First-principles data

Task: estimate the transition-state theory on r²SCAN+rVV10 (no better than guessing on published processes) result for the initial uptake of MoF6 with no inhibitor on bare Ir(111) vs. amorphous Si3N4 (4.3 nm⁻² NH2, 4.3 nm⁻² NH) (precursor at 10 Pa) (remark: this method missed its lab check on sticking probabilities; first steps on ideal surfaces, not a film's selectivity; one patch of a glass that a learned potential made; the limits are for a further step that takes 1 s or no time; the slab has a lower form; this approach missed its lab check on selectivity; uptake on Ir(111) is rough).
Answer: lower limit of log10 of the uptake-rate ratio Ir(111)/Si3N4 at 250 °C -9.4, lower limit of log10 of the uptake-rate ratio Ir(111)/Si3N4 at 400 °C -10.1, lower limit of log10 of the uptake-rate ratio Ir(111)/Si3N4 at 550 °C -10.3, upper limit of the common logarithm of the uptake rate on Ir(111) divided by that on Si3N4, 250 °C 0.2, upper limit of the common logarithm of the uptake rate on Ir(111) divided by that on Si3N4, 400 °C 1.0 and upper limit of the common logarithm of the uptake rate on Ir(111) divided by that on Si3N4, 550 °C 1.5